Simulation summary

HfCoNi2Si4 (space group Pm, No. 6), [100] axis strained uniaxially by -1%
functional: DFT (PBEsol)
maximum first-shell Co–neighbour separation r_max: 2.488 angstrom
avg. transverse strain εT: 0.395 %

CoAgCu2 (space group C2/m, No. 12), +1% equibiaxial strain in (001)
functional: DFT (PBE)
maximum first-shell Co–neighbour separation r_max: 2.695 angstrom
lattice strain Δd/d0 of the (001) planes: -1.327 %

CoNiF4 (space group Cmmm)
functional: DFT (PBE)
remark: doubtful: the run may have ended in a false, metastable or unconverged electronic or spin state
maximum first-shell Co–neighbour separation r_max: 2.056 angstrom

CoNiPAs (space group Pmm2, No. 25)
functional: r2SCAN meta-GGA
maximum first-shell Co–neighbour separation r_max: 2.580 angstrom

RuCoSi2 (space group P21), -4.5% biaxial strain in the (001) plane
functional: DFT (PBEsol)
maximum first-shell Co–neighbour separation r_max: 2.902 angstrom
lattice strain Δd/d0 of the (001) planes: 5.407 %

Co3PdB2 (space group Fmm2, No. 42)
functional: DFT (PBEsol)
maximum first-shell Co–neighbour separation r_max: 2.771 angstrom

CoPt3Cu3 (space group Imm2), +0.75% biaxial strain in the (001) plane
functional: DFT (PBEsol)
maximum first-shell Co–neighbour separation r_max: 2.684 angstrom
lattice strain Δd/d0 of the (001) planes: -0.841 %

Co2Ir2NiCu3 (space group P1, No. 1), -0.8% equibiaxial strain in (001)
functional: DFT (PBE)
maximum first-shell Co–neighbour separation r_max: 2.683 angstrom
lattice strain Δd/d0 of the (001) planes: 0.553 %

MnFeCo2Ni4 (space group Pmm2, No. 25)
functional: DFT (PBEsol)
maximum first-shell Co–neighbour separation r_max: 2.485 angstrom

TiMoCoAl (space group Pmmm, No. 47), -1.5% equibiaxial strain in (010)
functional: DFT (PBE)
maximum first-shell Co–neighbour separation r_max: 3.157 angstrom
lattice strain Δd/d0 of the (010) planes: 1.398 %

Fe3CoB4 (space group Pm, No. 6), [010] axis strained uniaxially by -1.5%
functional: DFT (PBE)
maximum first-shell Co–neighbour separation r_max: 2.139 angstrom
avg. transverse strain εT: 0.549 %

Ir5CoAl6 (space group Cmmm), -2% uniaxial strain along [100]
functional: DFT (PBE)
maximum first-shell Co–neighbour separation r_max: 2.557 angstrom
avg. transverse strain εT: 0.584 %

Co3NiSi8 (space group Cmmm, No. 65), [100] axis strained uniaxially by +3%
functional: DFT (PBE)
maximum first-shell Co–neighbour separation r_max: 2.351 angstrom
avg. transverse strain εT: -0.829 %

CoNbO4 (space group Cmmm, No. 65), P = 10 GPa
functional: DFT (PBEsol)
maximum first-shell Co–neighbour separation r_max: 1.878 angstrom
relative change in volume ΔV/V0: -3.610 %

Co4NiSi10 (space group Immm, No. 71)
functional: r2SCAN meta-GGA
maximum first-shell Co–neighbour separation r_max: 2.317 angstrom

CoAl2 (space group Cmmm), at 10 GPa
functional: DFT-LDA
maximum first-shell Co–neighbour separation r_max: 2.959 angstrom
relative change in volume ΔV/V0: -5.475 %

Ta4Co6RhCu (space group Cm, No. 8), -2.4% equibiaxial strain in (100)
functional: DFT (PBEsol)
maximum first-shell Co–neighbour separation r_max: 3.006 angstrom
lattice strain Δd/d0 of the (100) planes: 2.212 %

WFeCo2P2 (space group Pmc21, No. 26), -4.5% equibiaxial strain in (001)
functional: DFT (PBE)
maximum first-shell Co–neighbour separation r_max: 2.308 angstrom
lattice strain Δd/d0 of the (001) planes: 5.521 %

Ta2Ru3Co3 (space group Pmmm, No. 47)
functional: DFT (PBE)
maximum first-shell Co–neighbour separation r_max: 2.713 angstrom

CoNi2Si6 (space group Immm, No. 71), [010] axis strained uniaxially by -2%
functional: r2SCAN meta-GGA
maximum first-shell Co–neighbour separation r_max: 2.302 angstrom
avg. transverse strain εT: 0.752 %

Fe3Co2Pt (space group Imma), +1% biaxial strain in the (001) plane
functional: DFT (PBE)
maximum first-shell Co–neighbour separation r_max: 2.820 angstrom
lattice strain Δd/d0 of the (001) planes: -1.063 %

CoNiSi2 (space group Pmn21, No. 31), -1% equibiaxial strain in (100)
functional: DFT (PBE)
maximum first-shell Co–neighbour separation r_max: 2.741 angstrom
lattice strain Δd/d0 of the (100) planes: 1.735 %

Y3Hf3CoHg2 (space group Amm2, No. 38)
functional: DFT (PBEsol)
maximum first-shell Co–neighbour separation r_max: 2.937 angstrom

MnCoB2 (space group Pmn21, No. 31), [100] axis strained uniaxially by -0.5%
functional: DFT (PBEsol)
maximum first-shell Co–neighbour separation r_max: 2.117 angstrom
avg. transverse strain εT: 0.170 %